DFT results

crystal  symmetry  system  theory  remark  result
Cs2Tl3Cl5  C2/m  (100) surface, 20.0 Å film  PET-OMat-S (machine-learned potential)  -  specific surface energy 0.18 J/m²
AgAl4Cu  P3m1, trigonal  (11-20)-oriented surface, film 5.7 angstroms in thickness  DFT-PBEsol  doubtful: the cells may differ in a second way, such as a distortion that only some of them made, so their differences needn't come from the stated change  specific surface energy 1.11 J/m²
F3O3TeTl3  R3, rhombohedral  point defect Cd(Tl) (next to 3 F and 3 O), site fraction 1/9  r2SCAN+rVV10  -  net spin magnetic moment per cell 1 μ_B; largest atomic spin magnetic moment 0.228 μ_B
Mg3Zn2  C2/m, monoclinic  point defect Cd(Zn), site fraction 1/12  DFT-PBEsol  -  density of states N(E) averaged over approximately E_F ± 0.4 eV 0.309 states/eV per atom
Sc4CNO2  I4/mmm  Bi substituting for Sc (next to 1 C, 1 N and 4 O), 1 in 16  DFT (r2SCAN)  -  length of lattice vector a 4.577 Å; unit-cell parameter c 9.120 Å; avg. dopant–NN distance (6 neighbors) 2.517 Å; relative change in volume per atom 4.179 %
AsLi6Sb  P-6m2, hexagonal  -  TASK  -  theoretical largest E_g near the Fermi energy 1.340 eV; theoretical energy gap between occupied and unoccupied states 1.340 eV
AlHf2Nb  Cmcm, orthorhombic  neutral point defect Hf(i), periodic cell with 32 atoms  hybrid DFT (HSE06)  -  density of states N(E) averaged over approximately E_F ± 0.4 eV 0.673 states/eV per atom
AuMgPdZn  F-43m, cubic  (110)-oriented surface, film 8.8 angstroms in thickness  r2SCAN+SOC  -  theoretical E_gap 0.00 eV
Cs2Se4TlV  I-42m, tetragonal  (100)-oriented surface, film 12.7 angstroms in thickness  HISS  -  theoretical smallest direct gap 2.539 eV
Al6Ru  Cmcm, orthorhombic  point defect Cr(Ru), site fraction 1/4  hybrid DFT (HSE06)  -  density of states N(E) averaged over approximately E_F ± 0.4 eV 0.204 states/eV per atom
ZrSSe  P2/m  -  r2SCAN+rVV10  -  direction-averaged hole mass m_h (harmonic mean) 0.640 mₑ
Mo4S10W  Cm, monoclinic  two-dimensional crystal, 2L  rVV10  -  direction-averaged hole mass m_h (harmonic mean) 0.990 mₑ
As2SeSiY4  I-4m2, tetragonal  (100)-oriented surface, film 11.5 angstroms in thickness  DFT (r2SCAN)  -  work function φ 3.84 eV
Nb5S4  I4/m, tetragonal  (101)-oriented surface, film 12.5 angstroms in thickness  MS-B86bl  -  work function φ 3.47 eV
HfS6VZr  P312, trigonal  two-dimensional crystal, 1L  DFT (LDA)  -  magnetization M 0.11 μB per atom
Si5Sn  P1, triclinic  neutral point defect v(Si) (site 1 of 10), supercell of 36 atoms, under tin-rich conditions  hybrid DFT (HSE06)  doubtful: it includes the strain energy of another functional's geometry  formation energy 2.98 eV